Calculated properties

r²SCAN+rVV10 gives amorphous In84Si10Sn6 oxide (remark: a learned potential made the glass) a density ρ of 6.43 g/cm^3.
r²SCAN+rVV10 gives amorphous Se-Te-Ag-Sb (27 at.% Te, 23 at.% Ag and 23 at.% Sb, balance Se) (remark: a learned potential made the glass) a density ρ of 6.279 g/cm^3, a Young's modulus (Y) of 26.953 GPa, an average coordination number of 3.787, an average bond length d_avg of 2.790 Å and an energy of formation ΔE_f of -0.073 eV atom⁻¹.
a learned potential gives amorphous Si-Ta-O (cation ratio Si:Ta = 77:23) a density ρ of 3.326 g/cm^3, a number density of atoms of 64.276 atoms/nm³ and an average cation CN of 4.257.
DFT (r2SCAN) predicts that amorphous Ni-Zr (49 at.% Zr, balance Ni) (remark: a learned potential made the glass) has a density ρ of 7.561 g/cm^3, an average coordination number of 12.133, an average bond length d_avg of 2.857 Å and an energy of formation ΔE_f of -0.309 eV atom⁻¹.
r²SCAN+rVV10 gives amorphous Al50Sr38La12 oxide (remark: a learned potential made the glass) a density ρ of 4.080 g/cm^3, a Young's modulus (Y) of 78.084 GPa, a mean coordination of the cations of 5.317, an average bond length d_avg of 2.266 Å and an energy of formation ΔE_f of -3.288 eV atom⁻¹.
r²SCAN+rVV10 gives amorphous Te-Se-Sb (37 at.% Se and 24 at.% Sb, balance Te) (remark: a learned potential made the glass) a density ρ of 5.46 g/cm^3.
r²SCAN+rVV10 gives amorphous Te-As-Sb (35 at.% As and 6 at.% Sb, balance Te) (remark: a learned potential made the glass) a density ρ of 5.508 g/cm^3, a Young's modulus (Y) of 19.446 GPa, an average coordination number of 2.503, an average bond length d_avg of 2.699 Å and an energy of formation ΔE_f of 0.103 eV atom⁻¹.
r²SCAN+rVV10 gives amorphous Al-Ti-Y-O (cation ratio Al:Ti:Y = 55:30:15) (remark: a learned potential made the glass) a density ρ of 3.79 g/cm^3.
r²SCAN+rVV10 predicts that amorphous B-Al-Ba-O (cation ratio B:Al:Ba = 66:24:10) (remark: a learned potential made the glass) has a density ρ of 2.743 g/cm^3, a Young's modulus (Y) of 49.003 GPa, a mean coordination of the cations of 4.000, an average bond length d_avg of 1.822 Å and an energy of formation ΔE_f of -2.789 eV atom⁻¹.
DFT (r2SCAN) predicts that amorphous Co71P18Y11 (remark: a learned potential made the glass) has a density ρ of 7.34 g/cm^3.
r²SCAN+rVV10 gives amorphous Ta51Al31Nb18 oxide (remark: a learned potential made the glass) a density ρ of 5.91 g/cm^3.
r²SCAN+rVV10 predicts that amorphous Si-Ba-O (cation ratio Si:Ba = 72:28) (remark: a learned potential made the glass) has a density ρ of 3.474 g/cm^3, a Young's modulus (Y) of 58.586 GPa, a mean coordination of the cations of 5.005, an average bond length d_avg of 2.137 Å and an energy of formation ΔE_f of -3.102 eV atom⁻¹.
r²SCAN+rVV10 gives amorphous Al47B29Ti24 oxide (remark: a learned potential made the glass) a density ρ of 3.022 g/cm^3, a Young's modulus (Y) of 113.843 GPa, a mean coordination of the cations of 4.412, an average bond length d_avg of 1.759 Å and an energy of formation ΔE_f of -3.018 eV atom⁻¹.
r²SCAN+rVV10 gives amorphous Ti-Bi-O (cation ratio Ti:Bi = 71:29) (remark: a learned potential made the glass) a density ρ of 5.65 g/cm^3.
r²SCAN+rVV10 gives amorphous Ti-Ta-Si-Ba-O (cation ratio Ti:Ta:Si:Ba = 42:40:11:7) (remark: a learned potential made the glass) a density ρ of 5.59 g/cm^3.
a learned potential predicts that amorphous Sr-Al-Si-Ta-O (cation ratio Sr:Al:Si:Ta = 37:21:21:21) has a density ρ of 4.593 g/cm^3, a number density of atoms of 67.323 atoms/nm³ and an average cation CN of 5.509.